Mn2Cu (Fddd) by r2SCAN → maximum magnetic moment on an individual atom 3.67 μB, saturation magnetic polarisation J<sub>s</sub> 0.00 T, absolute spin polarisation at the Fermi level 0.00 %, energetic preference for ferromagnetism over the lowest-lying alternative ordering -276 meV per magnetic atom
Nb<sub>2</sub>OTe<sub>2</sub> (P4/mmm, No. 123) by r2SCAN+rVV10 → maximum magnetic moment on an individual atom 0.37 μB, saturation magnetic polarisation J<sub>s</sub> 0.00 T, absolute spin polarisation at the Fermi level 0.00 %, energetic preference for ferromagnetism over the lowest-lying alternative ordering -7 meV per magnetic atom
WO2 (Pbcn) by r2SCAN+U → maximum magnetic moment on an individual atom 0.89 μB, saturation magnetic polarisation J<sub>s</sub> 0.00 T, energetic preference for ferromagnetism over the lowest-lying alternative ordering -26 meV per magnetic atom
Fe9Sn (C2/m) by r2SCAN → maximum magnetic moment on an individual atom 2.84 μB, saturation magnetic polarisation J<sub>s</sub> 2.17 T, absolute spin polarisation at the Fermi level 47 %, energetic preference for ferromagnetism over the lowest-lying alternative ordering 60 meV per magnetic atom
Ca<sub>3</sub>Hf<sub>2</sub>Ge (Pmmn, No. 59) by r2SCAN (remark: the magnetic order is undecided) → maximum magnetic moment on an individual atom 0.03 μB, saturation magnetic polarisation J<sub>s</sub> 0.01 T, absolute spin polarisation at the Fermi level 4 %
BaCo<sub>2</sub>NbN<sub>3</sub> (P2<sub>1</sub>/c, No. 14) by HSE06 → maximum magnetic moment on an individual atom 1.89 μB, saturation magnetic polarisation J<sub>s</sub> 0.00 T
V<sub>2</sub>CuSn (C2/m, No. 12) by r2SCAN → maximum magnetic moment on an individual atom 1.88 μB, saturation magnetic polarisation J<sub>s</sub> 0.00 T, absolute spin polarisation at the Fermi level 0.00 %
YVCo3 (P3m1) by r2SCAN → maximum magnetic moment on an individual atom 2.09 μB, saturation magnetic polarisation J<sub>s</sub> 0.00 T, absolute spin polarisation at the Fermi level 0.00 %
Gd<sub>4</sub>O<sub>5</sub> (P-3m1, No. 164) by r2SCAN (remark: the magnetic order is undecided) → maximum magnetic moment on an individual atom 7.60 μB, saturation magnetic polarisation J<sub>s</sub> 0.00 T, absolute spin polarisation at the Fermi level 0.00 %, energetic preference for ferromagnetism over the lowest-lying alternative ordering -5 meV per magnetic atom
La<sub>3</sub>O<sub>4</sub> (P-3m1, No. 164) by r2SCAN (remark: the magnetic order is undecided) → maximum magnetic moment on an individual atom 0.06 μB, saturation magnetic polarisation J<sub>s</sub> 0.09 T, absolute spin polarisation at the Fermi level 85 %
YPtTiTe5 (P4/nmm) by r2SCAN+rVV10 → maximum magnetic moment on an individual atom 1.32 μB, saturation magnetic polarisation J<sub>s</sub> 0.00 T, absolute spin polarisation at the Fermi level 0.00 %, energetic preference for ferromagnetism over the lowest-lying alternative ordering -55 meV per magnetic atom
Mn<sub>4</sub>HTe<sub>2</sub>Br<sub>3</sub> (P2<sub>1</sub>, No. 4) by r2SCAN+rVV10 → maximum magnetic moment on an individual atom 4.31 μB, saturation magnetic polarisation J<sub>s</sub> 0.00 T, energetic preference for ferromagnetism over the lowest-lying alternative ordering -205 meV per magnetic atom
IrO<sub>2</sub>(NO<sub>2</sub>)(NO<sub>3</sub>) (P312, No. 149) by r2SCAN+rVV10 (remark: the magnetic order is undecided) → maximum magnetic moment on an individual atom 0.21 μB, saturation magnetic polarisation J<sub>s</sub> 0.05 T, absolute spin polarisation at the Fermi level 0.00 %, energetic preference for ferromagnetism over the lowest-lying alternative ordering 0.0 meV per magnetic atom
HoMnPS (P-3m1) by r2SCAN+rVV10 (remark: 4f moments left out) → maximum magnetic moment on an individual atom 3.77 μB, saturation magnetic polarisation J<sub>s</sub> 0.00 T, energetic preference for ferromagnetism over the lowest-lying alternative ordering -421 meV per magnetic atom
Fe<sub>2</sub>Ni<sub>4</sub>N (Cmmm, No. 65) by r2SCAN → maximum magnetic moment on an individual atom 3.16 μB, saturation magnetic polarisation J<sub>s</sub> 1.27 T, absolute spin polarisation at the Fermi level 42 %, energetic preference for ferromagnetism over the lowest-lying alternative ordering 6 meV per magnetic atom
V2Ru3Sb (P-3m1) by PBEsol (remark: the magnetic order is undecided) → maximum magnetic moment on an individual atom 0.38 μB, saturation magnetic polarisation J<sub>s</sub> 0.14 T, absolute spin polarisation at the Fermi level 35 %, energetic preference for ferromagnetism over the lowest-lying alternative ordering 2 meV per magnetic atom
FeAlSb (P3m1, No. 156) by r2SCAN+rVV10 → maximum magnetic moment on an individual atom 2.74 μB, absolute spin polarisation at the Fermi level 10 %
SrTaSO<sub>7</sub> (P-1, No. 2) by r2SCAN → maximum magnetic moment on an individual atom 0.56 μB, saturation magnetic polarisation J<sub>s</sub> 0.00 T, energetic preference for ferromagnetism over the lowest-lying alternative ordering -14 meV per magnetic atom
Sr<sub>8</sub>Mo<sub>6</sub>O<sub>21</sub> (P1, No. 1) by r2SCAN → maximum magnetic moment on an individual atom 0.80 μB, saturation magnetic polarisation J<sub>s</sub> 0.00 T, absolute spin polarisation at the Fermi level 10 %
Mg<sub>3</sub>Mn<sub>2</sub>N<sub>4</sub> (C2/m, No. 12) by HSE06 → maximum magnetic moment on an individual atom 3.24 μB, saturation magnetic polarisation J<sub>s</sub> 0.00 T, energetic preference for ferromagnetism over the lowest-lying alternative ordering -193 meV per magnetic atom
Ga<sub>2</sub>RuO<sub>6</sub> (P2<sub>1</sub>/c, No. 14) by r2SCAN → maximum magnetic moment on an individual atom 0.45 μB, saturation magnetic polarisation J<sub>s</sub> 0.00 T
Fe<sub>3</sub>Zn<sub>3</sub>Ge<sub>4</sub> (Im-3m, No. 229) by r2SCAN → maximum magnetic moment on an individual atom 2.40 μB, saturation magnetic polarisation J<sub>s</sub> 0.00 T, absolute spin polarisation at the Fermi level 0.00 %, energetic preference for ferromagnetism over the lowest-lying alternative ordering -66 meV per magnetic atom
Tm<sub>4</sub>FeSbO<sub>10</sub> (Pm, No. 6) by r2SCAN+U (remark: 4f moments left out) → maximum magnetic moment on an individual atom 3.83 μB, saturation magnetic polarisation J<sub>s</sub> 0.00 T, energetic preference for ferromagnetism over the lowest-lying alternative ordering -116 meV per magnetic atom
FeCo<sub>10</sub>B<sub>3</sub> (Fm-3m, No. 225) by r2SCAN → maximum magnetic moment on an individual atom 3.12 μB, saturation magnetic polarisation J<sub>s</sub> 1.47 T, absolute spin polarisation at the Fermi level 68 %, energetic preference for ferromagnetism over the lowest-lying alternative ordering 96 meV per magnetic atom